formula & system & method & remark & result \\
\hline
Si0.5Ge0.5(100) with OH on the Si end and H on the Ge end of each dimer, placed on alternate sides of the row & reaction O-H* + HfCl4 → O-HfCl3* + HCl at a full inhibitor layer of (dimethylamino)trimethylsilane (bound by SiMe3(NMe2) + H* → SiC3H9* + C2H7N; 3.3 per nm²), less one molecule per cell,, 1.22 nm² surface unit cell, gas-phase pressure of 10 Pa & transition-state theory on r2SCAN+rVV10 & not checked against measurements; one random arrangement of the alloy; with estimated vibrations & Arrhenius activation energy of the reaction from the adsorbed state (250 °C) 0.82 eV; log10 of the prefactor of the reaction from the adsorbed state in s⁻¹ (250 °C) 13.1; log10 of the rate constant of the reaction from the adsorbed state in s⁻¹ (250 °C) 5.2; log10 of the reverse rate constant in s⁻¹ (250 °C) 11.1; log10 of the reaction probability per collision (250 °C) -2.1 \\
NH2- and H-passivated Si(100)-(2×1) with one of each on every dimer and the NH2 groups lined up on a single side of the row & reaction N-H* + Ru(dmbd)(CO)3 → N-Ru(CO)3(dmbd·H)* (Ru(dmbd)(CO)3 = tricarbonyl(2,3-dimethylbutadiene)ruthenium), 1.18 nm² surface unit cell, gas-phase pressure of 10 Pa & transition-state theory on ωB97M-V//r2SCAN+rVV10 & r2SCAN+rVV10 missed its lab check on sticking probabilities; a lower path may exist; the product can fall back, so it assumes a further step that takes 1 s; with estimated vibrations & log10 of the net rate per site in s⁻¹, ignoring competing reactions (150 °C) -21.9; log10 of the net rate per site in s⁻¹, ignoring competing reactions (250 °C) -20.6; log10 of the net rate per site in s⁻¹, ignoring competing reactions (350 °C) -19.6; log10 of the net rate per site in s⁻¹, ignoring competing reactions (450 °C) -18.9 \\
amorphous WO3, OH coverage 4.1 nm⁻² (native WOx model) & reaction O-H* + MoO2Cl2 → O-MoO2Cl* + HCl at a full inhibitor layer of trimethoxy(propyl)silane (bound by Si(nPr)(OMe)3 + H* → SiC5H13O2* + CH4O; 2.0 per nm²), less one molecule per cell,, 1.46 nm² surface unit cell & r2SCAN+rVV10 & not checked against measurements; one patch of a glass that a learned potential made & reaction energy (from the separated reactants to the adsorbed products) -0.52 eV \\
bare Ru(0001) & tetraisopropoxohafnium adsorbed on a full inhibitor layer of (dimethylamino)trimethylsilane (bound by SiMe3(NMe2) → SiC5H14N* + ½ H2; 1.9 per nm²), 1.57 nm² cell & optB88-vdW//r2SCAN+rVV10 & not checked against measurements & molecular adsorption energy (negative if bound) -1.11 eV \\
amorphous HfO2 with 6.7 F per nm² & tricarbonyl(trimethylenemethane)ruthenium adsorbed, 1.19 nm² cell & r2SCAN+rVV10 & not checked against measurements; one patch of a glass that a learned potential made; the slab has a lower form & molecular adsorption energy (negative if bound) -1.08 eV \\
amorphous SiO2 with 4.1 OH per nm² & reaction O-[C3H9Si]* + Ni(dmap)2 → O-Ni(dmap)* + [C3H9Si]dmap (Ni(dmap)2 = bis(1-dimethylamino-2-propoxo)nickel) at a full inhibitor layer of (dimethylamino)trimethylsilane (bound by SiMe3(NMe2) + H* → SiC3H9* + C2H7N; 2.8 per nm²), 1.45 nm² cell, gas at 10 Pa & transition-state theory on ωB97M-V//r2SCAN+rVV10 & not checked against measurements; a higher saddle may lie on the way; one patch of a glass that a learned potential made; the slab has a lower form; with estimated vibrations & log10 of the reverse rate constant in s⁻¹ (250 °C) 6.8; log10 of the reaction probability per collision (250 °C) -24.9 \\
W (110), bare & reaction [C4H9S]* + AlEt3 → Et* + [C4H9S]AlEt2 (AlEt3 = triethylaluminium) at a full inhibitor layer of butanethiol (bound by BuSH → C4H9S* + ½ H2; 6.1 per nm²), 1.48 nm² surface unit cell, gas-phase pressure of 10 Pa & transition-state theory on r2SCAN+rVV10 & not checked against measurements; an inhibitor lifts off the surface, over an unknown barrier; from a constrained structure, not a true saddle; the final products' energy is unknown; with estimated vibrations & log10 of the net rate per site in s⁻¹, ignoring competing reactions (150 °C) -46.8; log10 of the net rate per site in s⁻¹, ignoring competing reactions (250 °C) -38.5; log10 of the net rate per site in s⁻¹, ignoring competing reactions (350 °C) -32.8 \\
TiN(100) (clean surface) & H2 adsorbed on a full inhibitor layer of benzotriazole (bound by benzotriazole → C6H4N3* + ½ H2; 5.0 per nm²), 1.78 nm² surface unit cell, gas-phase pressure of 10 Pa & transition-state theory on rev-vdW-DF2//r2SCAN+rVV10 & r2SCAN+rVV10 missed its lab check on layers' densities and losses & log10 of the equilibrium fractional coverage by the intact molecule, ignoring reactions (250 °C) -9.4 \\